| formula | space group | method | remark | result |
|---|---|---|---|---|
| cubic BaPtSi | P2_13 | r2SCAN | - | mean linear CTE at room temperature 8.6 ×10⁻⁶ K⁻¹; mean coefficient of linear thermal expansion from 300 to 1000 K 9.1 ×10⁻⁶ K⁻¹; fully quasi-harmonic thermal expansion coefficient at room temperature 8.9 ×10⁻⁶ K⁻¹; mode-averaged Grüneisen parameter ⟨γ⟩ at room temperature 1.31; (∂P/∂T)_V at room temperature 2.1 MPa/K; zero-point volume expansion 0.35 % of volume |
| trigonal LiBaPO4 | P31c | r2SCAN | - | rms thermal displacement of Li atoms parallel to c at 298 K 0.104 Å; square root of the mean-square displacement (MSD) of Li along an axis normal to c at 298 K 0.108 Å; rms thermal displacement of Ba atoms parallel to c at 298 K 0.085 Å; square root of the mean-square displacement (MSD) of Ba along an axis normal to c at 298 K 0.099 Å; rms thermal displacement of P atoms parallel to c at 298 K 0.076 Å; square root of the mean-square displacement (MSD) of P along an axis normal to c at 298 K 0.081 Å |
| monoclinic Sr3CuIrO6 | C2/c | r2SCAN | - | Sr root mean square displacement (1D RMSD) at 298 K 0.078 Å; Cu root mean square displacement (1D RMSD) at 298 K 0.078 Å; Ir root mean square displacement (1D RMSD) at 298 K 0.057 Å; O root mean square displacement (1D RMSD) at 298 K 0.085 Å |
| Ir2ZnB2 | I4/mmm | r2SCAN + spin-orbit coupling | The undoped crystal's own electrons and holes change the coefficient by 10 μV/K or more up to 10²¹ per cm³ at 300 K, up to 10²¹ at 600 K and up to 10²¹ at 900 K, and the second set's often at heavier doping and lower temperature too. Those values hang on the overlap, and on giving electrons and holes the same relaxation time. r2SCAN can close a real gap. HSE06 gives these bands no gap | undoped Seebeck coefficient at room temperature in the density-of-states scattering model 22 μV/K; undoped Seebeck coefficient at 600 K in the density-of-states scattering model 43 μV/K; undoped Seebeck coefficient at 900 K in the density-of-states scattering model 56 μV/K |